Computed values

With B3LYP, we obtain for trigonal CdTiSO6 in P312 a calculated band gap E_g of 3.71 eV.